Computed values

| formula | system | method | remark | result |
|---|---|---|---|---|
| amorphous SiO2 with 4.1 OH per nm² | etch step (*O)2SiF2 + NH3(g) → (*O)SiF2(NH2) + *OH (NH3 breaking the Si-O back bond; once the site has reacted with 1 HF), at the Si that starts bonded to F at 1.57, F at 1.58, O at 1.59 and O at 1.61 Å, whose 1.59 Å bond breaks, 1.45 nm² cell | HSE06-D3(BJ)//r²SCAN+rVV10 | one patch of a glass that a learned potential made; one site of one small amorphous model; the surface is metastable, as it has a lower form | calculated thin-slab energy gap before the reaction step, taking surface states into account 7.41 eV; pre-reaction highest occupied energy level of the slab with respect to vacuum -8.98 eV; slab LUMO energy vs. vacuum before the reaction step -1.57 eV |
| amorphous Si3N4 with 4.3 F and 4.3 NH per nm² | etch step (*N)SiF3 + COF2(g) → *N(COF) + SiF4(g) (COF2 breaking the last Si-N back bond; once the site has reacted with 2 HF), at the Si that starts bonded to F at 1.57, F at 1.58, F at 1.58 and N at 1.67 Å, whose 1.67 Å bond breaks, 1.16 nm² cell | HSE06-D3(BJ)//r²SCAN+rVV10 | one patch of a glass that a learned potential made; one site of one small amorphous model; the surface is metastable, as it has a lower form | calculated thin-slab energy gap before the reaction step, taking surface states into account 5.08 eV; pre-reaction highest occupied energy level of the slab with respect to vacuum -6.86 eV; slab LUMO energy vs. vacuum before the reaction step -1.79 eV; calculated HOMO–LUMO gap of the thin slab at the transition state, including surface states 5.04 eV |
| Si(100)-(2×1), with one H on each dimer atom | reaction Si-H* + GaEt3 → Si-GaEt2* + C2H6 (ligand exchange on a hydrogen-ended surface), 1.18 nm² cell | HSE06-D3(BJ)//r²SCAN+rVV10 | its k-points omit Γ, so the gap may be too wide | calculated E_LUMO − E_HOMO of the thin slab before the step (surface states counted) 2.12 eV; vacuum-aligned highest occupied eigenvalue of the initial slab -5.50 eV; energy of the slab's lowest unoccupied state relative to the vacuum level before reaction -3.38 eV; calculated HOMO–LUMO gap of the thin slab at the TS (including surface states) 2.12 eV; calculated thin-slab band gap with surface states for the product surface after any gaseous product has desorbed 2.12 eV; highest occupied orbital energy E_HOMO of the reacted slab (vacuum level at zero, any gaseous product desorbed) -5.22 eV |